{"compound": "bare copper(111) versus amorphous SiO2, OH coverage 4.1 nm⁻²", "system": "initial uptake of MoO2Br2 with no inhibitor, precursor supplied at 10 Pa", "method": "transition-state theory on rev-vdW-DF2//r2SCAN+rVV10 (no better than guessing on published processes)", "remark": "this method missed its lab check on sticking probabilities; first steps on ideal surfaces, not a film's selectivity; one patch of a glass that a learned potential made; the limits are for a further step that takes 1 s or no time; the slab has a lower form; this approach missed its lab check on selectivity", "lower limit of log10 of the uptake rate on Cu(111) over that on SiO2 (250 °C)": 0.1, "lower limit of log10 of the uptake rate on Cu(111) over that on SiO2 (400 °C)": -2.5, "lower limit of log10 of the uptake rate on Cu(111) over that on SiO2 (550 °C)": -4.2, "upper limit of log10 of the uptake rate on Cu(111) over that on SiO2 (250 °C)": 6.5, "upper limit of log10 of the uptake rate on Cu(111) over that on SiO2 (400 °C)": 6.2, "upper limit of log10 of the uptake rate on Cu(111) over that on SiO2 (550 °C)": 5.9}
{"compound": "the aqueous cleavage of the Si-O bond of Si(OH)F2-OSiH3 (a cluster model of SiO2) by F⁻", "system": "no further explicit waters, etchant at 1 mol/L, associative path", "method": "LC-ωPBE-D3(BJ)/SMD//B3LYP-D4", "remark": "this method missed its lab check; with so few waters the separated reactants lie too high, so the etchant seems too reactive", "Gibbs energy barrier at 25 °C (largest rise from the reactants or any minimum reached first) [kJ/mol]": 98.2, "log10 of the Eyring rate per bond in s⁻¹ (25 °C, 1 mol/L of etchant)": -4.4}
{"compound": "loss of one I atom from adsorbed MoOI to the Mo(321) surface, leaving MoO* and I*", "method": "RPBE//rev-vdW-DF2", "remark": "this method puts whole depositions too far uphill", "reaction energy (each species adsorbed separately) [eV]": -0.08}
{"compound": "amorphous In-Ga-Zn oxide (In:Ga:Zn = 2:2:1)", "system": "O atom (bonded to 1 In, 2 Ga and 1 Zn; to 1 In and 2 Ga without the defect; 3.22 Å from the defect) at interstitial H (charge +1; as a hydroxyl; nearest metals Ga at 2.2 Å, Ga at 2.5 Å, Ga at 2.7 Å, In at 2.8 Å and Ga at 3.3 Å)", "method": "DFT-r2SCAN", "remark": "not checked against measurements; a learned potential made the glass; without the cell's charged background, about 0.2 eV higher per unit of positive charge; with the core hole its sign may differ", "initial-state O 1s binding-energy shift (relative to its element's mean in the defect-free film) [eV]": 0.25, "initial-state O 1s binding-energy shift (relative to the same atom without the defect) [eV]": 0.17}
{"compound": "polar orthorhombic (Pca21) HfO2 with Sr on 6.25% of the cation sites and compensating vacancies on 3.12% of the O sites", "system": "stress-free, one quasi-random Hf30Sr2O62 cell", "method": "DFT-HSE06", "remark": "not checked against measurements", "lattice constant a [Å]": 5.272, "lattice constant b [Å]": 5.042, "lattice constant c [Å]": 5.113}
{"compound": "bare TiN(100)", "system": "reaction [C5H4N]* + Mo(PhEt)2 → [C5H4N]Mo(PhEt)* + PhEt (Mo(PhEt)2 = bis(ethylbenzene)molybdenum) at a full inhibitor layer of pyridine (bound by pyridine → C5H4N* + ½ H2; 4.5 per nm²), 1.78 nm² cell, gas at 10 Pa", "method": "transition-state theory on rev-vdW-DF2//r2SCAN+rVV10", "remark": "not checked against measurements; from a constrained structure, not a true saddle; its electronic state is in doubt; with estimated vibrations", "log10 of the rate constant of the reaction from the adsorbed state in s⁻¹ (250 °C)": -45.5}
{"compound": "4H-SiC", "space_group": "P63mc", "system": "interstitial N next to interstitial N, 4H polytype, charge -1, spin 1/2, about C1 symmetry, nucleus: Si with 4 C at 1.90 to 1.99 Å and 1 N at 1.97 Å, 1.97 Å from the atom with the most spin", "method": "PBEsol on HSE06 geometries", "remark": "this charge is never the stable one; the isotropic part lacks core polarization", "isotropic ²⁹Si hyperfine coupling a [MHz]": 8.60, "axial ²⁹Si hyperfine coupling b (A∥ = a + 2b) [MHz]": -1.98}
{"compound": "loss of H⁻ from HfH4 on gas-phase electron attachment to leave neutral HfH3", "method": "PBE0-D3(BJ)//ωB97X-D3(BJ)", "remark": "not checked against measurements", "thermochemical threshold energy at 0 K [eV]": 2.65}
{"compound": "vitreous Si4O5N2", "system": "reaction Si-N + H2O → Si-OH + H-N of one molecule with one Si-N bond, a single 1.73 Å bond taken as typical, Si under attack has 2 Si–O and 2 Si–N bonds, leaving N bridges 3 Si with angles of 107° and 129° to the attacked bond", "method": "r2SCAN+rVV10", "remark": "barely checked against measurements; a learned potential made the glass; other bonds change too; probably about 0.2 eV too low, to judge by coupled cluster on molecules; includes the molecule's move from another atom, where it may react more easily; the attacked bond doesn't fully break", "activation barrier (from the molecule's lowest state beside the bond) [eV]": 1.89}
{"compound": "surface dissociation step CCCC(ad) → 2 C2(ad) on rhodium(211)", "method": "optB88-vdW//rev-vdW-DF2", "remark": "the same calculation in rev-vdW-DF2 missed its lab check", "activation barrier from the adsorbed reactant [eV]": 0.72}
{"compound": "a-InZnO (In:Zn = 1:1)", "system": "O atom (bonded to 1 In and 3 Zn; 3.66 Å from the defect) at interstitial H (charge +1; as a hydroxyl; nearest metals Zn at 2.4 Å, In at 2.5 Å, Zn at 2.6 Å, In at 2.6 Å and In at 2.7 Å)", "method": "DFT-r2SCAN", "remark": "such values missed their lab check; a learned potential made the glass; the sign means little, as η is near 1", "quadrupole coupling C_Q of ¹⁷O [MHz]": -2.06, "field-gradient asymmetry η": 0.90}
{"compound": "Cl on O's site in a stack of amorphous HfO2 and amorphous SiO2 between TiN(001) electrodes with 1.7 more O per nm²", "system": "interface 1 (with the amorphous HfO2), 2.4 Å from the electrode's outermost plane, site with 2 Hf + 1 Ti neighbours, 8.6×10¹³ per cm²", "method": "DFT-HSE06", "remark": "one site in one model; includes a wider rearrangement of the stack; not checked against measurements", "formation energy at the electrode's Fermi level (against Cl2 molecules and O2 molecules) [eV]": 4.63}